First-principles data

Formula, Case, Method, Remark, "Combined formation (lowest) and long-range migration energy, E_f + Eb, in the +1 charge state [eV]"
H at an interstitial site in a-In2O3, "180-atom sample no. 2, Fermi level at the conduction band minimum, against ½H2", HSE, "a learned potential made the glass; the activation energy is too high, to judge by measurements", -0.52
H interstitial in amorphous Sn-Zn-O (Sn:Zn = 1:2), "154-atom sample no. 4, Fermi level at the conduction band minimum, against ½H2", HISS, "a learned potential made the glass; the activation energy is too high, to judge by measurements on In-Ga-Zn oxides", 0.29
H at an interstitial site in a-InGaZnO4, "168-atom sample no. 7, Fermi level at the conduction band minimum, against ½H2", HSE06 (relaxed in HSE06), "a learned potential made the glass; the activation energy is too high, to judge by measurements", 0.17
H at an interstitial site in amorphous In-Ga-Zn oxide (In:Ga:Zn = 1:1:4 at. ratio), "156-atom sample no. 1, Fermi level at the conduction band minimum, against ½H2", DD-PBE0, "a learned potential made the glass; the activation energy is too high, to judge by measurements", 0.62